[r2SCAN+SOC] magnesium hafnium nitride MgHf₄N₅ (space group Immm, no. 71) (remark: doubtful: it includes the strain energy of another functional's geometry): E_f = -1.81 eV/atom
[LAK] Na₂YAsO₄ (space group P2/m, no. 10) (remark: doubtful: it includes the strain energy of another functional's geometry): E_f = -2.15 eV/atom
[PBEsol] Hf4C3N (space group Cmmm): E_f = -1.32 eV/atom
[r2SCAN+rVV10] rhombohedral Sb2Se3 (space group R-3m): E_f = -0.27 eV/atom; vs measured: Sb2Se3 (Pnma): formation enthalpy = -128.7 kJ/mol (298.15 K)
[r2SCAN] Cr6CoNi (space group P-6m2) (remark: doubtful: it includes the strain energy of another functional's geometry): E_f = 0.54 eV/atom
[r2SCAN] Li₂AgTaSeS₃ (space group Cm, no. 8), Cm order with 50% unlike pairs (remark: doubtful: it includes the strain energy of another functional's geometry): E_f = -0.86 eV/atom
[optB88-vdW] vanadium chromium carbide V₂Cr₂C₃ (space group C2/m, no. 12) (remark: doubtful: it includes the strain energy of another functional's geometry): E_f = -0.36 eV/atom
[AM05] Ru2Pt7 (space group P-31m): E_f = 0.02 eV/atom
[PBEsol] rubidium calcium rhodium fluoride RbCaRhF₆ (space group F4̄3m, no. 216): E_f = -2.52 eV/atom
[SOGGA] B₃Al₅As₃Sb₅ (space group R3m, no. 160) (remark: doubtful: it includes the strain energy of another functional's geometry): E_f = 0.21 eV/atom
[PBEsol] intermetallic CrRuFeAl (space group F4̄3m, no. 216): E_f = -0.22 eV/atom
[RPA@PBEsol] intermetallic HfPdMnGa (space group F4̄3m, no. 216) (remark: doubtful: it includes the strain energy of another functional's geometry): E_f = -0.41 eV/atom